At the PBE0-D3(BJ)//ωB97X-D3(BJ) level, the gas-phase dissociation SeMe(CF3) → Se(CF3) + CH3 (remark: not checked against measurements) shows a bond dissociation energy at 0 K of 2.79 eV.
According to r²SCAN+rVV10 on r²SCAN geometries, an extra Sr atom in amorphous Al2O3 (charge +2, mean over cells) (remark: not checked against measurements; a learned potential made the glass; a lower path may be missing) has a barrier to migrate 10 Å from its lowest site of 4.12 eV.
According to HISS, substitutional Be on the In site in bixbyite indium oxide (Ia-3) (on the In site with 6 O neighbours at a mean 2.19 Å, net spin 2 μB at charge +1 and 1 μB at charge 0) (remark: the same atoms are lower as another defect; the host also self-traps holes; such barriers missed their lab check, and real ones can be far lower) has a Marcus capture barrier (hole capture at charge 0) of 0.00 eV.
According to PBEsol, the band of the Ge-Si stretch of SiH2 bonded to Cl and Ge (mixed with the motion of the slab's own bonds; one mode per cell) at the reacting site before the step SiH2Cl* → SiH* + HCl(g) (at two bonded surface atoms (Ge-SiH2Cl and Ge-H)) on Si(110) covered with hydrogen except at the reacting site (1.3 nm² cell) (remark: less sure, as it couples to atoms that were held) has a harmonic wavenumber of 329 cm-1.
At the ωB97X-D3(BJ) level, the reaction of ScCl₃ with H₂O₂ to form Sc(OOH)Cl₂ and HCl in the gas phase shows a Sc-Cl distance (reacting bond in the first reactant) of 2.27 Å, a Sc-Cl Mayer bond order (reacting bond in the first reactant) of 1.09, a Hirshfeld charge on the Sc in the first reactant of 0.70 e, a H-O distance (reacting bond in the second reactant) of 0.97 Å and a H-O Mayer bond order (reacting bond in the second reactant) of 0.98.
According to HSE06-D3(BJ)//r²SCAN+rVV10, the etch step H(g) → H (on the site's neighbour Si), with none of the surface's bonds parted (the first reaction of H• near the Si-Si back bond of (*Si)2SiH2; once the site has reacted with 1 H2) on H/Si₀.₅Ge₀.₅(100)-(2×1) at a coverage of one H on each dimer atom (at a site with one Si that starts bonded to Si at 2.35, Si at 2.36, Si at 2.39 and Ge at 2.41 Å, 1.22 nm² cell) (remark: not checked against measurements; one random arrangement of the alloy) has a reaction energy (from the separated reactants to the product) of -0.66 eV.
At the r²SCAN-D4/SMD//B3LYP-D4 level, the aqueous cleavage of the Al-O bond of Al(OH)2(H2O)-OSi(OH)3 (a cluster model of a silicate of Al) by NH2OH (by its O) (3 further explicit waters, etchant at 1 mol/L, a path on which the metal first binds the new group) (remark: this method missed its lab check; includes the metal's uptake of water; the metal may hold too few waters; forms with a further bridge, which can be much lower, were left out) shows a Gibbs energy of the reactant complex relative to the separated reactants (25 °C) of -39.9 kJ/mol, a Gibbs energy of the first transition state relative to the separated reactants (Al-O forms, 25 °C) of -0.5 kJ/mol, a Gibbs energy of the first intermediate relative to the separated reactants (with the bond whole and a new group other than water on the metal, 25 °C) of -33.4 kJ/mol, a Gibbs energy of the second transition state relative to the separated reactants (2 H transfers, 25 °C) of 5.8 kJ/mol, a Gibbs energy of the second intermediate relative to the separated reactants (with the bond whole and a new group other than water on the metal, 25 °C) of -7.6 kJ/mol and a Gibbs energy of the third transition state relative to the separated reactants (Al-O breaks, 25 °C) of 0.9 kJ/mol.
According to HISS, an O vacancy close to the interface between SiO₂ and 4H-SiC(1-100) (2.6 Å into the amorphous SiO2 from interface 2, at a site bonded to 2 Si) (remark: one site in one model; shallow levels aren't counted) has a stable charge with the Fermi level at the VBM of 4H-SiC of 2 e and a stable charge with the Fermi level at the CBM of 4H-SiC of 0.00 e.
At the PBEsol level, interstitial Ca in α-Al2O3 (R-3c) (in the lowest form on its migration path) (remark: not checked against measurements) shows a lowest principal value of the elastic dipole (positive if it expands the crystal) (charge +2, Fermi level at the valence band top) of 22.2 eV, a middle principal value of the elastic dipole (positive if it expands the crystal) (charge +2, Fermi level at the valence band top) of 27.6 eV and a highest principal value of the elastic dipole (positive if it expands the crystal) (charge +2, Fermi level at the valence band top) of 50.1 eV.
According to ωB97M-V without VV10//ωB97X-D3(BJ), gaseous RuHCl2 (name: dichlorohydridoruthenium) has a dipole moment of 0.35 D.
At the r²SCAN+rVV10 level, monoclinic (P21/c) ZrO2 with Y on 9.38% of the cation sites and V on 9.38% of the cation sites (stress-free, one quasi-random Zr26Y3V3O64 cell) shows an effective coordination number of Y of 6.5, a mean bond length of Y of 2.246 Å, an effective coordination number of Zr of 6.4, a mean bond length of Zr of 2.131 Å, an effective coordination number of V of 4.4 and a mean bond length of V of 1.816 Å.
At the PBEsol ΔSCF on r²SCAN+rVV10 geometries level, a surface Co atom (bonded to H and 9 Co, and to S of the adsorbate; 0.2 Å above the adsorbate-free surface's top heavy atom) beside reacted MeSH (split into CH3S (on Co) and H (on Co)) on clean (0001) surface of cobalt (coverage 1.19 per nm²) (remark: its lab check passed, but had no case like this; other products may be lower; about the mean of a spin-split line) shows a core-level Co 2p3/2 binding-energy shift (relative to the substrate's own line) of -0.15 eV.
At the r²SCAN+rVV10 level, the reaction Si-O + H2O → Si-OH + H-O of one molecule with one Si-O bond in amorphous phase of SiO₂ (at one 1.65 Å bond picked for a low product, with the attacked Si bonded to 4 O, and the leaving O to 2 Si at an angle of 157° to the bond) (remark: this method missed its lab check on reaction energies; a learned potential made the glass) shows a free energy of reaction (each gas at 1 bar, 25 °C) of -0.34 eV, a free energy of reaction (each gas at 1 bar, 400 °C) of 0.27 eV and a free energy of reaction (each gas at 1 bar, 900 °C) of 1.03 eV.
According to PBE0-D3(BJ)//ωB97X-D3(BJ), the SiCl⁻ + NH₃ channel of dissociative attachment to SiCl(NH₃) in the gas phase (remark: not checked against measurements) has a thermochemical threshold energy at 0 K of -0.34 eV.
At the ωB97X-D3(BJ) level, the transition state of the gas-phase silylation Nb((CH3)3CN)(N(CH3)2)3 + SiH4 → Nb((CH3)3CN)(N(CH3)2)2(SiH3) + HN(CH3)2 (singlet path) shows a H-N distance (forming bond) of 1.20 Å and a H-N Mayer bond order (forming bond) of 0.46.
At the r²SCAN + Boltzmann transport with a constant relaxation time level, Ca3Ni4Ga4 (I-43m) (r2SCAN structure) (remark: this method missed its lab check on Hall coefficients for a constant mean free path) shows an ordinary weak-field Hall coefficient at 295 K (negative if electron-like) of -2.87 ×10⁻¹⁰ m³/C.